Calculated properties

1. SrMgS2 (P4/mmm): rMGGAC (remark: doubtful) conduction-band effective mass 0.35 m0
2. Y3PSe2 (P-3m1), on the lattice of Y3PS2: DFT (PBEsol) electronic DOS in a window of about ±0.2 eV centered on the Fermi energy 0.367 states/eV per atom, Drude ħω_p (rms average over x, y and z) 5.861 eV, bare in-plane plasma frequency ω_p,ab 5.843 eV, Drude plasma energy ħω_p along the c axis 5.897 eV, ρ_0λ averaged over transport directions 12.91 10⁻¹⁶ Ω m², ρ_0λ within the basal plane 13.05 10⁻¹⁶ Ω m²
3. W2Cu (P-3m1): DFT (LDA) electronic DOS in a window of about ±0.2 eV centered on the Fermi energy 0.637 states/eV per atom, mean magnitude of the group velocity on the Fermi surface 4.384 10⁵ m/s
4. Ta2WCN2 (Pm): DFT (r2SCAN) calculated E_g 0.00 eV
5. SnTaNbO6 (Cm): DFT (r2SCAN) conduction-band effective mass 1.05 m0
6. LiLuC2O6 (R-3), +2.4% uniaxial strain along [0001]: MACE-MPA-0 (machine-learned potential) ΔE vs. the undeformed cell 1.645 meV atom⁻¹, uniaxial stress (tension positive) 2.030 GPa
7. NbO (niobium(II) oxide) (Pm-3m), -1% uniaxial strain along [111]: OFR2 electronic DOS in a window of about ±0.2 eV centered on the Fermi energy 0.360 states/eV per atom, ΔE vs. the undeformed cell 1.197 meV atom⁻¹, uniaxial stress (tension positive) -3.048 GPa
8. TaNb2N3 (P4/mmm): r2SCAN+SOC volume per atom 12.7 Å3/atom
9. Pd3HgO6 (Cmmm): DFT (PBEsol) calculated E_g 0.00 eV
10. LaCoH6 (R-3m), -1% biaxial strain in the (0001) plane: DFT (LDA) calculated E_g 1.56 eV
11. ScTi (P-3m1), 2 + 2 superlattice: DFT (PBEsol) (remark: doubtful) net magnetic moment μ 0.09 μ_B/atom
12. LaFeGe3 (I4mm), -2.25% biaxial strain in the (001) plane: DFT (PBEsol) (remark: without LO-TO splitting) highest phonon wavenumber at q = 0 (without LO–TO splitting) 323 cm⁻¹